HSE06 gives YInTe2 (No. 166) a lattice thermal conductivity in its best direction at 300 K by the Boltzmann equation in HSE06 of 1.14 W/(m K) and a rise in the lattice thermal conductivity in HSE06 at 300 K with one isotope of each element of 0.21 %.
HSE06+D3 gives Sn3Se4 (No. 166) (temperature: 300) (remark: without scattering by electrons; metallic, and in good metals electrons carry most of the heat; the lattice part leaves out scattering by electrons, so may be too high) a lattice thermal conductivity in its best direction at 300 K by the Boltzmann equation in HSE06 of 2.68 W/(m K), a mean lattice thermal conductivity with one isotope of each element at 300 K by the Boltzmann equation in HSE06 of 2.00 W/(m K), a lattice thermal conductivity along a at 300 K by the Boltzmann equation in HSE06 of 2.68 W/(m K), a lattice thermal conductivity along b at 300 K by the Boltzmann equation in HSE06 of 2.68 W/(m K) and a lattice thermal conductivity along c at 300 K by the Boltzmann equation in HSE06 of 0.56 W/(m K).
HSE06 gives SrGa2O4 (No. 11) (temperature: 300) a lattice thermal conductivity in its best direction at 300 K by the Boltzmann equation in HSE06 of 10.18 W/(m K), a mean lattice thermal conductivity with one isotope of each element at 300 K by the Boltzmann equation in HSE06 of 8.21 W/(m K), a share of the heat-carrying phonons' scattering that is by four-phonon collisions at 300 K by the Boltzmann equation in HSE06 of 4.3 %, a free path beyond which half of the heat is carried at 300 K by the Boltzmann equation in HSE06 of 43.0 nm, a lattice thermal conductivity along a at 300 K by the Boltzmann equation in HSE06 of 10.17 W/(m K) and a lattice thermal conductivity along b at 300 K by the Boltzmann equation in HSE06 of 8.19 W/(m K).
HSE06 gives CuAl3P2Se2 (No. 115) a lattice thermal conductivity in its best direction at 300 K by the Boltzmann equation in HSE06 of 10.89 W/(m K).
HSE06 predicts that CaCrO4 (No. 141) (temperature: 300) has a lattice thermal conductivity in its best direction at 300 K by the Boltzmann equation in HSE06 of 6.03 W/(m K), a mean lattice thermal conductivity with one isotope of each element at 300 K by the Boltzmann equation in HSE06 of 4.71 W/(m K), a share of the heat-carrying phonons' scattering that is by four-phonon collisions at 300 K by the Boltzmann equation in HSE06 of 14.8 %, a free path beyond which half of the heat is carried at 300 K by the Boltzmann equation in HSE06 of 15.2 nm, a lattice thermal conductivity along a at 300 K by the Boltzmann equation in HSE06 of 4.01 W/(m K) and a lattice thermal conductivity along b at 300 K by the Boltzmann equation in HSE06 of 4.01 W/(m K).
HSE06 gives ordered Cd0.8Zn0.2Te (No. 82) (temperature: 300, grain: 20) a lattice thermal conductivity in its best direction at 300 K by the Boltzmann equation in HSE06 of 5.25 W/(m K), a mean lattice thermal conductivity with one isotope of each element at 300 K by the Boltzmann equation in HSE06 of 5.19 W/(m K), a share of the heat-carrying phonons' scattering that is by four-phonon collisions at 300 K by the Boltzmann equation in HSE06 of 17.9 %, a free path beyond which half of the heat is carried at 300 K by the Boltzmann equation in HSE06 of 211.9 nm, a lattice thermal conductivity along a at 300 K by the Boltzmann equation in HSE06 of 5.25 W/(m K) and a lattice thermal conductivity along b at 300 K by the Boltzmann equation in HSE06 of 5.25 W/(m K).
HSE06 gives MgCdZn2S4 (No. 121) a lattice thermal conductivity in its best direction at 300 K by the Boltzmann equation in HSE06 of 11.97 W/(m K) and a rise in the lattice thermal conductivity in HSE06 at 300 K with one isotope of each element of 3.5 %.
HSE06 gives CuMg2InSe4 (No. 121) (temperature: 300) a lattice thermal conductivity in its best direction at 300 K by the Boltzmann equation in HSE06 of 6.58 W/(m K), a mean lattice thermal conductivity with one isotope of each element at 300 K by the Boltzmann equation in HSE06 of 6.40 W/(m K), a share of the heat-carrying phonons' scattering that is by four-phonon collisions at 300 K by the Boltzmann equation in HSE06 of 21.0 %, a free path beyond which half of the heat is carried at 300 K by the Boltzmann equation in HSE06 of 90.1 nm, a lattice thermal conductivity along a at 300 K by the Boltzmann equation in HSE06 of 6.58 W/(m K) and a lattice thermal conductivity along b at 300 K by the Boltzmann equation in HSE06 of 6.58 W/(m K).